Simulation summary

compound & symmetry & method & result \\
\hline
BeCdSn2P4 & I-4 & DFT (r2SCAN) & average Bader volume per Be atom 2.5 Å3; average Bader volume per Cd atom 20.9 Å3; average Bader volume per Sn atom 22.0 Å3; average Bader volume per P atom 28.2 Å3 \\
Ga9Sc2Ti & P4/mmm, #123 & DFT (r2SCAN) & average Bader volume per Sc atom 11.1 Å3; average Bader volume per Ti atom 11.4 Å3; average Bader volume per Ga atom 18.1 Å3 \\